{"compound": "α-Ga2O3", "system": "Pt_{Ga} center, 1 out of 16", "method": "r²SCANh", "calculated maximum gap around the Fermi energy [eV]": 2.613, "calculated gap between the highest occupied and lowest unoccupied levels [eV]": 0.000, "net magnetic moment of the simulation cell (spin only) [μ_B]": 0.999, "largest single-site spin moment (m_max) [μ_B]": 0.665, "lab value": "undoped Ga2O3 (α, corundum, R-3c): band gap = 5.1 eV"}
{"compound": "monoclinic In3GaAl2N6 (indium gallium aluminum nitride)", "space_group": "No. 5", "system": "(100) surface, t_film = 5.0 Å", "method": "DFT-HSE06", "average nearest-neighbor distance [Å]": 1.888, "height difference between the highest and lowest nuclei in the film [Å]": 3.469, "minimum nearest-neighbour distance [Å]": 1.793}
{"compound": "orthorhombic Ti2RuCoSi2 (titanium ruthenium cobalt silicide)", "space_group": "No. 31", "method": "DFT-PBEsol", "density of states N(E) averaged over approximately EF ± 0.4 eV [states/eV per atom]": 0.703, "Voigt–Reuss–Hill shear modulus [GPa]": 91.32, "Hill Young's modulus EH [GPa]": 237.9, "ν (Hill average)": 0.303, "aggregate compressional wave velocity VP [km/s]": 7.097, "shear sound speed (polycrystalline) [km/s]": 3.774}
{"compound": "PoSbBr", "space_group": "P3m1", "system": "Sc substituting for Po, 1 in 9", "method": "HSE06+D3(BJ)", "calculated maximum gap around the Fermi energy [eV]": 0.638, "calculated gap between the highest occupied and lowest unoccupied levels [eV]": 0.000, "net magnetic moment of the simulation cell (spin only) [μ_B]": 1, "largest single-site spin moment (m_max) [μ_B]": 0.152}
{"compound": "tetragonal intermetallic Ni2CuIn (100)", "space_group": "No. 119", "system": "t_film = 7.5 Å", "method": "PET-OMat-S (machine-learned potential)", "specific surface energy [J/m^2]": 1.48}
{"compound": "tetragonal UPS (100)", "space_group": "No. 129", "system": "t_film = 11.1 Å", "method": "DFT-r2SCAN", "electron work function [eV]": 3.91}
{"compound": "Cd2HgSeTe2", "space_group": "Cm", "system": "neutral Cd-on-Hg antisite, 36-atom cell, from the pure elements", "method": "PET-OMAD-S (machine-learned potential)", "formation energy E_f [eV]": -0.56}
{"compound": "Ti2WB2 (titanium tungsten boride)", "system": "film, in (100) orientation,, ~9 Å thick, indexed on the ordered crystal's axes", "method": "DFT-HSE06", "calculated energy band gap [eV]": 0.00}